Simulation summary

Task: estimate the PET-OMat-S (machine-learned potential) result for In5AlN6 (Cmmm) (remark: without LO-TO splitting).
Answer: highest phonon wavenumber at q = 0 (without LO–TO splitting) 556 cm⁻¹